First-principles data

Task: estimate the B2GP-PLYP-D3(BJ)//ωB97X-D3(BJ) result for AsOF₃ → AsOF₂ + F (gas phase) (remark: not checked against measurements).
Answer: BDE at 0 K 4.49 eV

Q: What does optB88-vdW on rev-vdW-DF2 geometries give for an ordered monolayer of the thiol C12H26S (R-SH → RS* + H*, R = dodecyl, H* on a surface anion) on clean TiO₂ anatase (101) (5.17 molecules/nm², 2 per cell) (remark: not checked against measurements; protons moved, so the layer isn't quite the equation's product)?
A: The grafting energy per molecule from the vapour onto the ungrafted surface (favourable when negative) is -2.16 eV.

Task: estimate the r²SCAN result for an O atom (bonded to 3 Ga; 2.07 Å from the defect) at an O vacancy (charge +2; the missing O was bonded to 1 In and 2 Ga; nearest metals Ga at 1.8 Å, In at 2.3 Å, Ga at 2.7 Å, Ga at 2.8 Å and In at 3.2 Å) in amorphous In-Ga oxide (In:Ga = 1:1) (remark: not checked against measurements; a learned potential made the glass; includes a lasting rearrangement of the glass; without the cell's charged background, about 0.2 eV higher per unit of positive charge; with the core hole its sign may differ).
Answer: initial-state oxygen 1s core-electron binding energy minus its mean value in the film without defects 0.19 eV and initial-state oxygen 1s core-electron binding energy minus that of the same atom without the defect 0.43 eV

Q: What does RPBE//rev-vdW-DF2 give for SiCl3I adsorbed on Si-terminated hexagonal MoSi2(10-11) (remark: the same calculation in rev-vdW-DF2 missed its lab check)?
A: The surface binding energy of the adsorbate, Eb (negative if bound) is 0.26 eV and the formation energy relative to HCl(g), SiH₄(g), HI(g) and H₂(g) is -2.36 eV.

Q: What does r2SCAN+rVV10//rev-vdW-DF2 give for the reaction HCl* + O* → OH* + Cl* on Ir(111) (remark: the same calculation in rev-vdW-DF2 missed its lab check)?
A: The activation barrier with respect to the separately adsorbed reactants is 0.05 eV.

Task: estimate the HSE06 ΔSCF on r2SCAN geometries result for the Hᵢ–Oᵢ center in Ge-I (at the measured lattice, charge +1, atom: Ge with 1 O at 1.91 Å and 3 Ge at 2.42 to 2.44 Å, 1.9 Å from the defect) (remark: such values missed their lab check; one k-point can split like atoms by about 0.3 eV; it made Ge-O's shifts about four times too small).
Answer: ΔBE(Ge 2p) vs. defect-free bulk 0.87 eV

Task: estimate the HSE06 on r2SCAN geometries result for an O atom (bonded to 3 In; 2.56 Å from the defect) at interstitial H (charge +1; as a hydroxyl; nearest metals In at 2.6 Å, In at 2.6 Å, In at 2.8 Å, In at 2.8 Å and In at 3.5 Å) in amorphous In₂O₃ (a-In₂O₃) (remark: such values missed their lab check; a learned potential made the glass).
Answer: C_Q (e²qQ/h) of ¹⁷O 4.81 MHz

Task: estimate the r²SCAN result for interstitial Al in C (Fd-3m) (charge -1).
Answer: on-site force constant of Al along the softest direction 25.6 eV/Å², on-site force constant of Al along the intermediate principal axis 36.0 eV/Å² and Al self-force constant along the stiffest principal axis 41.7 eV/Å²

Q: What does LAK on r2SCAN geometries give for a Zn atom (neighbours O at 1.90, 1.92 and 1.94 Å; nearest metal Zn at 2.91 Å; 2.26 Å from the defect) at an O vacancy (charge +2; the missing O was bonded to 1 Ga and 3 Zn; nearest metals Zn at 2.3 Å, Zn at 2.4 Å, Ga at 2.7 Å, Zn at 2.7 Å and Zn at 3.2 Å) in amorphous Ga-Zn oxide (Ga:Zn = 1:5) (remark: such values missed their lab check; a learned potential made the glass)?
A: The ⁶⁷Zn quadrupole coupling constant (C_Q) is 51.2 MHz and the quadrupole asymmetry parameter η is 0.34.

Task: estimate the r2SCAN+rVV10 result for a surface Si atom (bonded to 4 Ni and Si, and to Si of the adsorbate; 0.2 Å above the adsorbate-free surface's top heavy atom) beside reacted SiMe3F (split into C3H9Si (on Si) and F (on Si)) on NiSi(010) (clean surface, Pnma indexing, b = shortest axis) (coverage 0.89 × 10¹⁴ cm⁻²) (remark: the thin slab distorts; the surface is metastable, as it has a lower form; other products may be lower).
Answer: Si-Ni bond length (min) 2.29 Å, maximum Si–Ni bond length 2.47 Å, interatomic distance between bonded Si atoms 2.48 Å and length of the Si–Si bond to the adsorbate 2.37 Å

Task: estimate the r2SCAN+rVV10 result for (Li, Y)-codoped w-ZnO with Li on 4.17% and Y on 4.17% of cation sites (σ = 0, single SQS configuration, Zn₄₄Li₂Y₂O₄₈).
Answer: density (ρ) 5.603 g/cm3, ω_eff,⊥ of the polar phonons (⊥ c) 400 cm⁻¹ and effective polar phonon frequency along c 359 cm⁻¹

Task: estimate the transition-state theory on optB88-vdW//r2SCAN+rVV10 result for the reaction O-H* + Ru(cymene)(chd) → O-Ru(chd)(cymene·H)* (Ru(cymene)(chd) = (1,3-cyclohexadiene)(p-cymene)ruthenium) on a-HfO₂ slab with 6.7 surface OH per nm² (1.19 nm² supercell, gas pressure 10 Pa) (remark: r2SCAN+rVV10 missed its lab check on sticking probabilities; a lower path may exist; one patch of a glass that a learned potential made; the product can fall back, so it assumes a further step that takes 1 s; with estimated vibrations).
Answer: base-10 logarithm of the per-site net rate in s⁻¹ at 150 °C, assuming no competing reactions -15.2, base-10 logarithm of the per-site net rate in s⁻¹ at 250 °C, assuming no competing reactions -12.9, base-10 logarithm of the per-site net rate in s⁻¹ at 350 °C, assuming no competing reactions -13.2 and base-10 logarithm of the per-site net rate in s⁻¹ at 450 °C, assuming no competing reactions -13.6